{"formula": "LaPt2AlSi", "sg": "P4/nmm", "xc": "MACE-MPA-0 (machine-learned potential)", "C44 [GPa]": 42.59, "largest normal-mode wavenumber at the simulation cell's Brillouin-zone center [cm⁻¹]": 291.1}
{"formula": "In2Al2PNSb2", "sg": "P3m1", "case": "2 + 2 superlattice", "xc": "GGA-PBEsol", "volume [Å³/atom]": 24.4}
{"formula": "GaAlSiO", "sg": "P3m1", "xc": "GGA-PBEsol", "mass density [g/cm3]": 3.323, "⟨dNN⟩ [Å]": 2.062, "a-axis length [Å]": 3.847, "c-axis lattice parameter [Å]": 5.490, "avg. distance from Si to its 4 NNs [Å]": 2.412}
{"formula": "PdPtAs4", "sg": "P-1", "case": "1 + 1 superlattice", "xc": "GGA-PBE", "polycrystalline transverse sound velocity [km s⁻¹]": 2.309, "θD from elastic constants [K]": 278.6}
{"formula": "ZrTi", "sg": "P-6m2", "case": "3 + 3 superlattice", "xc": "GGA-PBE", "electronic DOS in a window of about ±0.4 eV centered on the Fermi energy [states/eV per atom]": 1.195}
{"formula": "ordered AlSb0.5As0.5", "sg": "P-4m2", "case": "2 + 2 superlattice", "xc": "LDA", "Voigt–Reuss–Hill shear modulus [GPa]": 36.51, "modulus of elasticity (Hill average) [GPa]": 92.10}
{"formula": "ordered K2AgAs0.5P0.5", "sg": "C2/m", "case": "2 + 2 superlattice", "xc": "r²SCAN", "harmonic mean of the directional hole effective masses [m_e]": 1.854}
{"formula": "Bi2Se2Te", "case": "2D sheet, two layers, parallel, Se over Se", "xc": "LDA", "ionisation energy [eV]": 5.82}
{"formula": "ordered In0.5Ga0.5Se", "case": "2D sheet, two layers, turned 180°, Se over In", "xc": "LDA", "remark": "doubtful", "ionisation energy [eV]": 5.99}
{"formula": "Bi2SeTe2", "case": "2D sheet, two layers, turned 180°, Te over Se", "xc": "LDA", "remark": "doubtful", "ionisation energy [eV]": 5.77}
{"formula": "GdScO3", "sg": "P-3m1", "case": "2 + 2 superlattice", "xc": "B3LYP+D3(BJ)-ATM", "total magnetic moment per atom [μ_B/atom]": 1.40}
{"formula": "SnS2", "case": "2D sheet", "xc": "PBE+D3(BJ)", "a-axis length [Å]": 3.663, "⟨dNN⟩ [Å]": 2.585, "thickness excluding van der Waals radii [Å]": 2.973}
{"formula": "HfZrSn2S6Se2", "sg": "P3m1", "case": "1 + 1 superlattice", "xc": "PBE+D3(BJ)", "electron effective mass [m_e]": 0.56}
{"formula": "SnCdSeS", "sg": "R-3m", "case": "2 + 2 superlattice", "xc": "PET-OMat-S (machine-learned potential)", "incompressibility [GPa]": 56}
{"formula": "ordered Ga0.5Al0.5As0.25P0.5Sb0.25", "sg": "Pm", "xc": "GGA-PBEsol", "mass density [g/cm3]": 4.090, "⟨dNN⟩ [Å]": 2.411, "a-axis length [Å]": 6.956, "b [Å]": 4.013, "c-axis lattice parameter [Å]": 6.969, "β angle of the conventional unit cell [°]": 109.4}
{"formula": "ordered NiP0.5As0.5", "sg": "P-6m2", "xc": "GGA-PBEsol", "electronic DOS in a window of about ±0.4 eV centered on the Fermi energy [states/eV per atom]": 0.525}